First-principles data

According to r²SCAN+rVV10, one CO molecule in amorphous SiO2 of ordinary density, built by bond switching (at one cell's bottleneck, in a ring of 8 Si and 8 O atoms, centred 2.01 Å from the nearest atom of the undisturbed glass, closest contact C to O 2.48 Å, at the transition state) (remark: the glass is a bond-switching model) has a q_Bader(molecule) of -0.02 e, a molecular bond length of 1.140 Å, a displacement of the most displaced atom of the amorphous host of 0.51 Å and a deformation energy of the glass of 0.48 eV.
According to r²SCAN+rVV10, one H2 molecule in SiOₓ (amorphous, x = 1.75, cell formula Si40O70) (at one cell's lowest site, centred 3.08 Å from the nearest atom of the undisturbed glass, closest contact H to O 2.72 Å, at rest) (remark: the glass is a bond-switching model) has a q_Bader(molecule) of 0.00 e, a molecular bond length of 0.747 Å, a displacement of the most displaced atom of the amorphous host of 0.02 Å and a deformation energy of the glass of 0.00 eV.
According to r²SCAN+rVV10, one NH3 molecule in amorphous SiBCN (hydrogen content 8 at.%, cell composition Si28B24N54C8H10) (at one cell's bottleneck, centred 1.47 Å from the nearest atom of the undisturbed glass, closest contact H to N 1.93 Å, at the transition state) (remark: the glass is a bond-switching model; for the intact gas, which may also react with the glass; the gas only turns or shifts at the saddle; counted from a lower form of the glass; a lower path may be missing) has a q_Bader(molecule) of -0.02 e, a length of the molecule's longest bond of 1.019 Å, a displacement of the most displaced atom of the amorphous host of 2.58 Å and a deformation energy of the glass of 1.28 eV.
At the r²SCAN+rVV10 level, one H2 molecule in low-k organosilicate glass (SiCOH) with a 1:1 CH3:Si ratio (Si22C22O33H66 supercell) (at one cell's bottleneck, centred 2.02 Å from the nearest atom of the undisturbed glass, closest contact H to H 2.34 Å, at the transition state) (remark: the glass is a bond-switching model) shows a q_Bader(molecule) of 0.00 e, a molecular bond length of 0.743 Å, a displacement of the most displaced atom of the amorphous host of 0.52 Å and a deformation energy of the glass of 0.05 eV.